{"formula": "Pt3P2", "sg": "P-4m2", "xc": "MACE-MPA-0 (machine-learned potential)", "volume [Å³/atom]": 15.7}
{"formula": "SnClBr3", "sg": "Cc", "case": "on the lattice of PtClBr3", "xc": "r2SCAN+D3(BJ)", "mean distance to the nearest neighbour [Å]": 2.486, "mean distance from the Sn site to its 6 nearest neighbours [Å]": 2.598}
{"formula": "SrScInSnO6", "sg": "R3", "xc": "DD-PBE0", "theoretical smallest direct gap [eV]": 4.959}
{"formula": "Bi2ScAlO6", "sg": "R3", "case": "-0.75% biaxial strain in the (0001) plane", "xc": "r2SCAN+D3(BJ)", "volume [Å³/atom]": 12.1}